Computed values

r2SCAN meta-GGA gives strontium scandium palladium phosphide (Sr$_2$ScPd$_7$P$_3$) [#119] a modulus of the scandium nuclear quadrupole coupling e²Qq/h of 3.10 MHz and a highest Sc NQR frequency of 0.664 MHz. r²SCAN+U+rVV10 predicts that lithium cobalt chloride (LiCoCl$_3$) [#11] has a modulus of the cobalt nuclear quadrupole coupling e²Qq/h of 4.97 MHz and a highest Co NQR frequency of 1.03 MHz. r²SCAN+rVV10 gives lutetium oxybromide (LuOBr) [#129] a modulus of the oxygen nuclear quadrupole coupling e²Qq/h of 0.699 MHz, a highest O NQR frequency of 0.210 MHz, a Br-site V$_{zz}$ of -8.32 ×10²¹ V/m², an EFG asymmetry parameter η at the Br site of 0.00, a modulus of the bromine nuclear quadrupole coupling e²Qq/h of 62.1 MHz and a highest Br NQR frequency of 31.0 MHz. r2SCAN meta-GGA gives LaNiRhGaAs [#129] a modulus of the nickel nuclear quadrupole coupling e²Qq/h of 6.27 MHz, a highest Ni NQR frequency of 3.13 MHz, a Rh-site V$_{zz}$ of -3.12 ×10²¹ V/m², an EFG asymmetry parameter η at the Rh site of 0.00, a Ga-site V$_{zz}$ of -1.18 ×10²¹ V/m² and an EFG asymmetry parameter η at the Ga site of 0.00. r2SCAN meta-GGA gives lanthanum hafnium rhodium arsenide (La$_2$HfRh$_4$As$_3$) [#115] a modulus of the hafnium nuclear quadrupole coupling e²Qq/h of 859 MHz and a highest Hf NQR frequency of 184 MHz. r2SCAN meta-GGA predicts that lutetium oxide (Lu$_2$O$_3$) [#167] has a modulus of the oxygen nuclear quadrupole coupling e²Qq/h of 0.504 MHz and a highest O NQR frequency of 0.151 MHz. r2SCAN meta-GGA predicts that barium strontium osmium oxide (Ba$_2$SrOs$_3$O$_{12}$) [#166] has a modulus of the strontium nuclear quadrupole coupling e²Qq/h of 18.1 MHz and a highest Sr NQR frequency of 3.01 MHz. r2SCAN meta-GGA gives La2Cu2Ag [Cmmm] a modulus of the copper nuclear quadrupole coupling e²Qq/h of 26.3 MHz, a highest Cu NQR frequency of 13.2 MHz, an Ag-site V$_{zz}$ of -8.66 ×10²¹ V/m² and an EFG asymmetry parameter η at the Ag site of 0.29. r²SCAN+U gives SrCoTeO$_5$ [#15] a modulus of the cobalt nuclear quadrupole coupling e²Qq/h of 44.0 MHz, a highest Co NQR frequency of 9.38 MHz, a Te-site V$_{zz}$ of 16.7 ×10²¹ V/m² and an EFG asymmetry parameter η at the Te site of 0.20. r2SCAN meta-GGA gives calcium bismuth oxide (CaBi$_2$O$_6$) [#136] a modulus of the bismuth nuclear quadrupole coupling e²Qq/h of 104 MHz and a highest Bi NQR frequency of 16.6 MHz. r²SCAN+rVV10 predicts that barium zinc arsenide (Ba$_2$ZnAs$_2$) [#72] has a modulus of the zinc nuclear quadrupole coupling e²Qq/h of 0.331 MHz, a highest Zn NQR frequency of 0.091 MHz, an As-site V$_{zz}$ of -8.63 ×10²¹ V/m², an EFG asymmetry parameter η at the As site of 0.24, a modulus of the arsenic nuclear quadrupole coupling e²Qq/h of 64.9 MHz and a highest As NQR frequency of 32.7 MHz. r²SCAN+U gives CrTa2O5N [Pc] a modulus of the nitrogen nuclear quadrupole coupling e²Qq/h of 1.44 MHz and a highest N NQR frequency of 1.24 MHz.